DFT results

Cr5O12 (Fmm2, orthorhombic) was studied in r2SCAN+rVV10, where its volumetric mass density equals 3.68 g cm⁻³, its decomposition energy (negative if stable) equals 47 meV/atom and its cohesive energy per atom equals 5.06 eV atom⁻¹.
LiFeW3Cl12 (P312) was studied in r2SCAN+U+rVV10, where its volumetric mass density equals 4.50 g cm⁻³ and its decomposition energy (negative if stable) equals 34 meV/atom.
IrLiO3 (C2/c, monoclinic) was studied in r²SCAN, where its volumetric mass density equals 7.10 g cm⁻³ and its cohesive energy per atom equals 4.62 eV atom⁻¹.
Within r²SCAN, BaPd5H6 (P3m1) is found to have a volumetric mass density of 7.97 g cm⁻³, a cohesive energy per atom of 3.32 eV atom⁻¹ and a density of states at the Fermi level of 0.25 per eV per atom.